Computed values

formula & symmetry & functional & enthalpy of formation [eV atom⁻¹] \\
\hline
monoclinic Y-In-Ga compound Y$_4$In$_5$Ga$_2$ & P2/m, #10 & r²SCAN & -0.59 \\
orthorhombic lanthanum thulium sulfide LaTmS$_3$ & Pnma, #62 & r²SCAN & -2.48 \\
Ba4TbPd3O12 & C2/m & r²SCAN & -2.03 \\
monoclinic TcI$_3$Br & P2$_1$/m, #11 & r²SCAN+rVV10 & -0.27 \\
orthorhombic RbBCl$_3$ & Pnnm, #58 & r²SCAN+rVV10 & -1.60 \\
trigonal KTlTeCl$_6$ & P-31c, #163 & r²SCAN+rVV10 & -1.22 \\
Sc3Cu4Si4 & Immm & r²SCAN & -0.65 \\
tetragonal holmium iridium silicide HoIrSi$_3$ & I4mm, #107 & r²SCAN & -0.82 \\